Sr$_2$LuNbO$_6$ (space group C2/m) by DFT (r2SCAN) → hole effective mass m$_h$* harmonically averaged over directions 0.905 m₀
Ti$_5$Mo$_3$C$_2$N$_2$ (space group C2) by optPBE-vdW → V/N 12.9 Å³/atom
MgTa2S4 (space group Imm2), at 12 GPa by DFT-PBEsol → V/N 16.3 Å³/atom
Pt$_5$Ag$_3$ (space group Amm2) by EAM (force field) → bulk modulus K 203 GPa